Calculations on tetragonal Sr$_2$AlO$_3$F (P4/nmm) with r2SCAN yield a net spin moment of 0.00 Bohr magnetons per atom.

With r2SCAN, we obtain for trigonal MgZr$_2$H$_6$ (P$\bar{3}$m1) a net spin moment of 0.00 Bohr magnetons per atom.

Calculations on cubic Ta (Im$\bar{3}$m) with r2SCAN yield a net spin moment of 0.00 Bohr magnetons per atom.

Calculations on tetragonal Pt$_5$SiSb (P4/mmm) with r2SCAN yield a net spin moment of 0.00 Bohr magnetons per atom.

With r2SCAN+rVV10, we obtain for monoclinic K$_2$Cd$_3$SnAs$_4$ (Cm) a net spin moment of 0.00 Bohr magnetons per atom.

With r2SCAN, we obtain for orthorhombic NdNiRu (Imma) (remark: 4f moments left out; the magnetic order is undecided) a net spin moment of 0.06 Bohr magnetons per atom.

With r2SCAN, we obtain for Mo4N3 (P63/mmc) a net spin moment of 0.00 Bohr magnetons per atom.

With r2SCAN, we obtain for tetragonal Ni$_3$P (I$\bar{4}$) a net spin moment of 0.00 Bohr magnetons per atom.

With HSE06, we obtain for Ag2MnSnS4 (Pmn21) a net spin moment of 0.00 Bohr magnetons per atom.

Calculations on Bi2MgO6 (P42/mnm) with r2SCAN yield a net spin moment of 0.00 Bohr magnetons per atom.

With r2SCAN, we obtain for tetragonal CaMnBi$_2$ (P4/nmm) a net spin moment of 0.00 Bohr magnetons per atom.

With r2SCAN, we obtain for wurtzite BeO (P6$_3$mc) a net spin moment of 0.00 Bohr magnetons per atom.

Experimentally, Co2TiSi (Fm-3m) has a saturation moment per atom of 0.49 μB (L2_1). Calculations on cubic Co$_2$TiSi (Fm$\bar{3}$m) with r2SCAN yield a net spin moment of 0.50 Bohr magnetons per atom.

Calculations on orthorhombic Ti$_2$VO$_4$ (Fdd2) with HSE06 yield a net spin moment of 0.14 Bohr magnetons per atom.

With r2SCAN, we obtain for triclinic Ca$_4$NiCo$_3$Si$_8$O$_{24}$ (P1) a net spin moment of 0.00 Bohr magnetons per atom.

With r2SCAN+rVV10, we obtain for orthorhombic Al$_2$SnGeS$_6$ (Fdd2) a net spin moment of 0.00 Bohr magnetons per atom.

With r2SCAN, we obtain for monoclinic Hf$_2$TiC$_2$ (C2/m) a net spin moment of 0.00 Bohr magnetons per atom.

Calculations on (C5H9N2)(HF2) (P21/m) with r2SCAN+rVV10 yield a net spin moment of 0.00 Bohr magnetons per atom.

Calculations on Ga2IrO6 (P42/mnm) with r2SCAN yield a net spin moment of 0.00 Bohr magnetons per atom.

With r2SCAN+U, we obtain for Co2Mn3O8 (Pmn21) a net spin moment of 0.23 Bohr magnetons per atom.

Calculations on orthorhombic La$_3$PSe$_2$ (Immm) with r2SCAN yield a net spin moment of 0.00 Bohr magnetons per atom.

With r2SCAN+rVV10, we obtain for tetragonal CdGaAlS$_4$ (I$\bar{4}$) a net spin moment of 0.00 Bohr magnetons per atom.

Calculations on tetragonal Mg$_5$TeS$_4$ (I4/mmm) with r2SCAN yield a net spin moment of 0.00 Bohr magnetons per atom.

With r2SCAN+U, we obtain for trigonal TiO$_2$ (P$\bar{3}$1m) a net spin moment of 0.00 Bohr magnetons per atom.

Measurements on MnSb (P63/mmc) find a saturation moment per atom of 1.76 μB (NiAs type). Calculations on NiAs-type MnSb with r2SCAN yield a net spin moment of 1.86 Bohr magnetons per atom.

Calculations on Au2Sb3 (R-3m) with optB86b-vdW yield a net spin moment of 0.00 Bohr magnetons per atom.

Calculations on monoclinic CdCrO(PO$_4$) (C2/c) with HSE06 yield a net spin moment of 0.00 Bohr magnetons per atom.

With r2SCAN, we obtain for cubic Mn$_6$ZnGaN$_2$ (Fm$\bar{3}$m) (remark: the magnetic order is undecided) a net spin moment of 0.00 Bohr magnetons per atom.

Calculations on orthorhombic CaBeAs$_2$ (Fmm2) with r2SCAN yield a net spin moment of 0.00 Bohr magnetons per atom.

With r2SCAN, we obtain for tetragonal Zr$_2$CuSb$_3$ (P$\bar{4}$m2) a net spin moment of 0.00 Bohr magnetons per atom.

Calculations on cubic Cs$_2$B$_{12}$H$_{12}$ (Fm$\bar{3}$) with r2SCAN yield a net spin moment of 0.00 Bohr magnetons per atom.

With r2SCAN+rVV10, we obtain for triclinic LiSrP$_3$O$_9$ (P$\bar{1}$) a net spin moment of 0.00 Bohr magnetons per atom.